DFT results

ZrCoGe (P4/nmm), (001)-oriented surface, 6.4 Å slab
functional: DFT-r2SCAN
net magnetization: 0.33 μ_B/atom

LaNiFeAl2 (P4/nmm)
functional: MGGAC
net magnetization: 0.41 μ_B/atom